Task: estimate the DFT-HSE06 result for N on O's site in monoclinic HfO2 (P21/c) (on the O site with 3 Hf neighbours at a mean 2.08 Å, net spin 1 μB at charge +4 and 0 μB at charge +3, in a metastable form at charge +4) (remark: it has rearranged away from the named sites; one charge is never the lowest (negative U); such energies were too low in their lab check).
Answer: vertical emission energy for radiative electron capture at charge state +4 3.16 eV

Task: estimate the DFT-r2SCAN result for the Pd-H pair (Pd_Si–H_i) in c-Si (net spin 0 μB at charge +1 and 1 μB at charge 0) (remark: such energies were too low in their lab check).
Answer: vertical emission energy for radiative electron capture at charge state +1 0.42 eV, vertical optical transition energy for electron ionization at q = 0 0.62 eV, classical (Franck-Condon) emission energy for radiative hole capture at charge 0 0.15 eV and vertical valence-band-to-defect transition energy, initial charge +1 0.36 eV

Q: What does DFT-HSE06 give for the Ni interstitial in alpha-GaN (net spin 2 μB at charge +2 and 1 μB at charge +1) (remark: such energies were too low in their lab check)?
A: The vertical emission energy for radiative electron capture at charge state +2 is 1.06 eV, the vertical optical transition energy for electron ionization at q = +1 is 2.93 eV, the classical (Franck-Condon) emission energy for radiative hole capture at charge +1 is 0.28 eV and the vertical valence-band-to-defect transition energy, initial charge +2 is 2.15 eV.

Q: What does DFT-r2SCAN give for the C-vacancy pair (C_Si–V_Si) in zinc blende Si0.5Ge0.5 (an ordered alloy, net spin 1 μB at charge -1 and 0 μB at charge -2) (remark: the spin is unsure; the same atoms are lower as another defect; such energies were too low in their lab check)?
A: The vertical emission energy for radiative electron capture at charge state -1 is 0.13 eV, the vertical optical transition energy for electron ionization at q = -2 is 0.33 eV, the classical (Franck-Condon) emission energy for radiative hole capture at charge -2 is 0.44 eV and the vertical valence-band-to-defect transition energy, initial charge -1 is 0.65 eV.

Task: estimate the DFT-r2SCAN result for an Al vacancy in α-Al2O3 (net spin 2 μB at charge +1 and 3 μB at charge 0, in a metastable form at charge +1) (remark: may be a broken-symmetry spin state; the spin is unsure; such energies were too low in their lab check).
Answer: vertical emission energy for radiative electron capture at charge state +1 6.18 eV and vertical valence-band-to-defect transition energy, initial charge +1 0.97 eV

Q: What does DD-r2SCAN give for a carbon divacancy (V_C–V_C) in 4H-SiC (P6_3mc) (on the quasi-cubic site of C and the quasi-cubic site of C, net spin 1 μB at charge -1 and 0 μB at charge -2) (remark: such values missed their lab check)?
A: The vertical emission energy for radiative electron capture at charge state -1 is 0.08 eV, the vertical optical transition energy for electron ionization at q = -2 is 0.97 eV, the classical (Franck-Condon) emission energy for radiative hole capture at charge -2 is 2.53 eV and the vertical valence-band-to-defect transition energy, initial charge -1 is 3.42 eV.

Task: estimate the DFT-r2SCAN result for Pd at the Si position in α-quartz SiO2 (net spin 2 μB at charge 0 and 1 μB at charge -1, in a metastable form at charge -1) (remark: the spin is unsure; a lower state was found; such energies were too low in their lab check).
Answer: vertical emission energy for radiative electron capture at charge state 0 3.14 eV, vertical optical transition energy for electron ionization at q = -1 5.23 eV, classical (Franck-Condon) emission energy for radiative hole capture at charge -1 1.37 eV and vertical valence-band-to-defect transition energy, initial charge 0 3.46 eV

Q: What does DD-r2SCAN give for Cr on Ga's site in InGaZnO4 (P2/m) (with its cations ordered, net spin 1 μB at charge +2 and 2 μB at charge +1) (remark: such values missed their lab check)?
A: The vertical emission energy for radiative electron capture at charge state +2 is 2.28 eV and the vertical valence-band-to-defect transition energy, initial charge +2 is 1.80 eV.